DFT results

rhombohedral Mn₂Ti₃AlS₈ (No. 166)
functional: r²SCAN+rVV10
E_form: -1.46 eV per atom

trigonal GaAs₅Se₆Te₃ (No. 156), under biaxial strain of +3% in the (0001) plane
functional: r²SCAN+D3(BJ)
average volume per atom: 24.8 Å³/atom

rhombohedral SrPbLa₂CoTe₂O₁₂ (No. 146)
functional: DFT-PBEsol
E_form: -1.99 eV per atom

monoclinic C₁₆H₆N₄O₄ (No. 4), at 1.5 GPa
functional: HSE06+D3(BJ)
theoretical bandgap: 1.96 eV

hexagonal N (No. 194), at 1.5 GPa
functional: rev-vdW-DF2
average volume per atom: 17.1 Å³/atom

tetragonal TiFe₃Al₂ (No. 123), under biaxial strain of -3.6% in the (001) plane
functional: DFT-PBEsol
elastic strain energy: 33.80 meV atom⁻¹
direction-averaged in-plane stress σip (positive for tension): -13.05 GPa

trigonal Mg₂Ga₂S₂Se₃ (No. 164)
functional: rev-vdW-DF2
compression modulus: 40 GPa

hexagonal Ti₆Ge₂Ta (No. 189)
functional: DFT-r2SCAN
E_form: -0.30 eV per atom

Nb2Se5 (C2/m)
functional: DFT-PBEsol
density: 5.205 g/cm³
⟨dNN⟩: 2.457 Å
a-axis length: 35.16 Å
cell length b: 4.895 Å
unit-cell edge length c: 21.26 Å
lattice parameter β (conventional cell): 125.9 deg

MgTaRuAu (F-43m)
functional: DFT-r2SCAN
density: 12.80 g/cm³
⟨dNN⟩: 2.768 Å
a-axis length: 6.393 Å
avg. NN distance at the Au site (8 neighbors): 2.768 Å

tetragonal BaMgCu₅P₂ (No. 123), lattice parameters set to BaMgNi₅P₂ values
functional: DFT-r2SCAN
theoretical bandgap: 0.00 eV

orthorhombic Zr₄AlCN₄ (No. 44)
functional: MACE-MPA-0 (machine-learned potential)
remark: without LO-TO splitting
highest phonon wavenumber at q = 0 (without LO–TO splitting): 529 cm⁻¹

orthorhombic ordered MgSe₀.₁₂₅Te₀.₈₇₅ (No. 25)
functional: HISS
theoretical bandgap: 3.42 eV

C10H10Cl2N2Pd (C2/m)
functional: PBEsol+DMFT
long-time d-shell moment in the paramagnet (maximum over sites): 0.027 μ_B
largest unscreened (instantaneous) d-shell local moment: 0.817 μ_B

monoclinic CoNiAgSb₄ (No. 12), under biaxial strain of +1% in the (010) plane
functional: DFT-r2SCAN
theoretical bandgap: 0.00 eV

orthorhombic ordered AlP₀.₄As₀.₂Sb₀.₄ (No. 44), at 6 GPa
functional: DFT-HSE06
a-axis length: 3.994 Å
cell length b: 3.995 Å
unit-cell edge length c: 28.25 Å
density: 3.796 g/cm³
⟨dNN⟩: 2.410 Å
minimum first-shell coordination distance d_min of Sb: 2.555 Å